Computed values

formula, space group, functional, average volume per atom [Å^3/atom]
Ba2Sr2AuBi2, "R-3m, #166", r2SCAN+rVV10, 38
CuZr2(AsO4)3, "R-3c, #167", r²SCAN, 15
Mg2MnN2, "C2/m, #12", r2SCAN+rVV10, 12
Cs2Sc4O7, "P2_1/c, #14", r²SCAN, 16